Task: estimate the ωB97M-V//ωB97X-D3(BJ) result for the gas-phase dissociative ionization e⁻ + ZnF(acac) → ZnF⁺ + acac + 2 e⁻ (acac: acetylacetonato) (remark: not checked against measurements).
Answer: thermodynamic energy threshold E_thr at 0 K 13.45 eV

Task: estimate the r2SCAN-D4//ωB97X-D3(BJ) result for the gas-phase ion-pair formation e⁻ + Zn(OH)(acac) → Zn(acac)⁺ + OH⁻ + e⁻ (acac: acetylacetonato) (remark: not checked against measurements).
Answer: thermodynamic energy threshold E_thr at 0 K 9.38 eV

Q: What does CCSD(T)//ωB97X-D3(BJ) give for dissociative electron attachment to gas-phase BH(AsH3) giving B(AsH3)⁻ (a weakly bound complex of fragments) + H (remark: not checked against measurements; a ground state's spin is unsure; a species has a lower, rearranged form; the neutral has a lower form)?
A: The thermodynamic energy threshold E_thr at 0 K is 2.70 eV.

Task: estimate the r2SCAN-D4//ωB97X-D3(BJ) result for the gas-phase dissociative electron attachment e⁻ + thiophene → C4H3S (SMILES [c]1ccsc1) + H⁻ (remark: not checked against measurements).
Answer: thermodynamic energy threshold E_thr at 0 K 4.03 eV

Task: estimate the PBE0-D3(BJ)//ωB97X-D3(BJ) result for the gas-phase dissociative electron attachment e⁻ + MoCl4(NMe2) → MoCl4 + NMe2⁻ (remark: not checked against measurements).
Answer: thermodynamic energy threshold E_thr at 0 K 1.32 eV

Q: What does PBE0-D3(BJ)//ωB97X-D3(BJ) give for the gas-phase dissociative electron attachment e⁻ + Y(EtCp) → Y + EtCp⁻ (remark: not checked against measurements; a ground state's spin is unsure; an atom's spin-orbit lowering may be too small)?
A: The thermodynamic energy threshold E_thr at 0 K is 2.29 eV.

Task: estimate the CCSD(T)//ωB97X-D3(BJ) result for dissociative ionization of gaseous SnO2 into SnO + O⁺ + 2 e⁻ by electron impact (remark: not checked against measurements).
Answer: thermodynamic energy threshold E_thr at 0 K 15.93 eV

Q: What does r2SCAN-D4//ωB97X-D3(BJ) give for gas-phase H2O⁺ formation via e⁻ + AlH3(OH2) → AlH3 + H2O⁺ + 2e⁻ (remark: not checked against measurements)?
A: The thermodynamic energy threshold E_thr at 0 K is 13.16 eV.

Task: estimate the B2GP-PLYP-D3(BJ)//ωB97X-D3(BJ) result for the gas-phase ion-pair formation e⁻ + WCl2Br → WClBr⁺ + Cl⁻ + e⁻ (remark: not checked against measurements).
Answer: thermodynamic energy threshold E_thr at 0 K 8.82 eV

Task: estimate the r2SCAN-D4//ωB97X-D3(BJ) result for the CH3CHFCH2 + H⁻ channel of DEA to gaseous CH3CHFCH3 (parent molecule: 2-fluoropropane) (remark: not checked against measurements).
Answer: thermodynamic energy threshold E_thr at 0 K 3.47 eV

Task: estimate the B2GP-PLYP-D3(BJ)//ωB97X-D3(BJ) result for the gas-phase ion-pair formation e⁻ + nPrNH2 → nPr⁺ (rearranged) + NH2⁻ + e⁻ (parent molecule: propylamine) (remark: not checked against measurements).
Answer: thermodynamic energy threshold E_thr at 0 K 10.04 eV

Q: What does PBE0-D3(BJ)//ωB97X-D3(BJ) give for the gas-phase dissociative ionization e⁻ + BMe2(NMe2) → BMe(NMe2) + CH3⁺ + 2 e⁻ (remark: not checked against measurements)?
A: The thermodynamic energy threshold E_thr at 0 K is 14.19 eV.

Q: What does PBE0-D3(BJ)//ωB97X-D3(BJ) give for the gas-phase ion-pair formation e⁻ + Si(nBu)F2 → SiF2⁻ + nBu⁺ (rearranged) + e⁻ (remark: not checked against measurements)?
A: The thermodynamic energy threshold E_thr at 0 K is 8.37 eV.

Q: What does CCSD(T)//ωB97X-D3(BJ) give for the gas-phase dissociative electron attachment e⁻ + ZnMe(SiH3) → ZnMe⁻ + SiH3 (remark: not checked against measurements)?
A: The thermodynamic energy threshold E_thr at 0 K is 2.17 eV.

Q: What does r2SCAN-D4//ωB97X-D3(BJ) give for dissociative electron attachment to gas-phase NbO2(OH) forming OH⁻ and NbO2 (remark: not checked against measurements)?
A: The thermodynamic energy threshold E_thr at 0 K is 3.23 eV.

Q: What does r2SCAN-D4//ωB97X-D3(BJ) give for the gas-phase dissociative electron attachment e⁻ + TeH(OEt) → TeH⁻ + OEt (remark: not checked against measurements; a structure keeps a stray imaginary mode)?
A: The thermodynamic energy threshold E_thr at 0 K is -0.17 eV.